{"compound": "GeSc2Te4", "system": "sheet", "method": "PBE", "VBM depth below vacuum [eV]": 5.38}
{"compound": "ordered SiAs0.5P0.5", "system": "2D slab, +2% in-plane biaxial strain", "method": "HSE06", "remark": "doubtful", "VBM depth below vacuum [eV]": 6.16}
{"compound": "PbZnTe2", "system": "2D slab, +0.5% in-plane biaxial strain", "method": "PBE", "VBM depth below vacuum [eV]": 5.47}
{"compound": "VPO3", "system": "sheet", "method": "WC", "remark": "doubtful", "VBM depth below vacuum [eV]": 5.11}
{"compound": "ordered MoS1.5Se0.5", "system": "2D slab, -0.5% in-plane biaxial strain", "method": "LDA", "remark": "doubtful", "VBM depth below vacuum [eV]": 5.77}
{"compound": "GeI2", "system": "2D slab", "method": "r²SCAN", "VBM depth below vacuum [eV]": 6.10}
{"compound": "ordered GaTe0.25Se0.25S0.5", "system": "2D slab", "method": "PBEsol", "remark": "doubtful", "VBM depth below vacuum [eV]": 5.56}
{"compound": "W3S4Se2", "system": "2D slab, uniaxial ε = -1.5% along the shortest lattice translation", "method": "PBEsol", "remark": "doubtful", "VBM depth below vacuum [eV]": 5.23}
{"compound": "ordered PtSe1.5Te0.5", "system": "2D slab", "method": "PBE+D3(BJ)", "remark": "doubtful", "VBM depth below vacuum [eV]": 4.93}
{"compound": "MnBi2S4", "system": "sheet, +1% biaxial strain in its plane", "method": "PBEsol", "VBM depth below vacuum [eV]": 5.56}
{"compound": "Bi2S3", "system": "2D slab", "method": "PBE0@PBE", "VBM depth below vacuum [eV]": 7.21}
{"compound": "CuF2", "system": "sheet, -1.2% biaxial strain in its plane", "method": "HSEsol", "VBM depth below vacuum [eV]": 9.87}